Calculated properties

NbZrAlN3 (I4mm)
functional: GGA-PBE
theoretical band gap: 0.0 eV

trigonal O6 Sc1 Ti2 Y1 (P-3m1)
functional: MACE-MPA-0 (machine-learned potential)
bulk modulus: 176 GPa

demicheleite-(Br) (bismuth sulfobromide) (Pnma), +2.25% strain applied along the [010] axis
functional: PBE+D3
mean electron mass: 0.39 m_e

monoclinic Al4 Ir2 Ni1 Pt1 (Pm)
functional: PET-OMat-S (machine-learned potential)
volume: 14 Å³/atom

tetragonal O5 W1 Zr1 (I4mm)
functional: SCAN
theoretical smallest direct gap: 1.751 eV

orthorhombic ordered Si0.5Ge0.5O2 (Cmmm), (001)-plane biaxial strain: -1.5%
functional: GGA-PBEsol
energy relative to the unstrained cell: 6.107 meV/atom
mean in-plane stress, positive in tension: -7.324 GPa

MoSi2-type AlAu2
functional: r²SCAN
lowest optical phonon at the zone centre (negative if imaginary): 86.22 cm⁻¹

cubic Bi1 K1 La1 O6 Zr1 (F-43m)
functional: GGA-PBEsol
energy of formation: -2.3 eV/atom

hexagonal Al1 B1 N1 Sb1 (P-6m2)
functional: DFT-LDA
remark: without LO-TO splitting
top optical phonon: 944 cm-1

bismuth oxide iodide, atomically thin sheet, uniaxial strain εxx = +2%, x ∥ shortest lattice vector
functional: PBE0@PBE
ionization energy: 7.2 eV

Ti6CN5 (C2/m), +3% biaxial strain in the (001) plane
functional: GGA-PBE
longest distance from N to its first shell of neighbours: 2.217 Å
strain normal to the (001) plane: -1.587 %

tetragonal K1 O6 Sn2 Y1 (P4/mmm)
functional: DFT-LDA
remark: doubtful: it includes the strain energy of another functional's geometry
energy of formation: -2.4 eV/atom

monoclinic ordered Zr0.25Hf0.75O2 (P2/m)
functional: SevenNet-0 (machine-learned potential)
remark: without LO-TO splitting
top optical phonon: 733 cm-1

monoclinic La4 O9 Y2 (C2/m)
functional: GGA-PBE
remark: doubtful
mean electron mass: 1.64 m_e

trigonal Au1 In1 (P3m1)
functional: GGA-PBEsol
density of states within about 0.2 eV of the Fermi level: 0.410 states/eV per atom

monoclinic ordered Sn0.75Ge0.25O2 (P2)
functional: revPBE
theoretical band gap: 1.4 eV

orthorhombic Al1 N3 Sc1 Y1 (Imm2)
functional: GGA-PBE
theoretical smallest direct gap: 1.139 eV

orthorhombic Ni1 Si2 Zr1 (Pmn21), (001)-plane biaxial strain: +1.6%, cell clamped out of plane
functional: GGA-PBE
mean distance to the nearest neighbour: 2.491 Å
shortest distance from Si to its first shell of neighbours: 2.397 Å
longest distance from Si to its first shell of neighbours: 2.998 Å

hexagonal Mo1 S2 Se2 W1 (P-6m2)
functional: GFN1-xTB (tight binding)
remark: doubtful: it relaxed to a cell whose proportions differ from the given one's by over 8%
lowest optical phonon at the zone centre (negative if imaginary): 20.18 cm⁻¹

H4FeO2Cl2 (C2/m)
functional: HSEsol
theoretical band gap: 3.8 eV

monoclinic Nb1 O6 Ru1 Sr2 (C2/m)
functional: MACE-MPA-0 (machine-learned potential)
energy of formation: -2.5 eV/atom

monoclinic ordered Sc0.5Al0.5N (Cm), (010)-plane biaxial strain: -1%
functional: r²SCAN
volume: 12 Å³/atom

monoclinic hafnia (P21/c)
functional: PBE+rVV10L
remark: doubtful: it includes the strain energy of another functional's geometry
energy relative to the Pca21 structure: -20.67 meV/atom

cubic B1 In3 P4 (P-43m)
functional: GGA-PBEsol
remark: doubtful
static permittivity: 16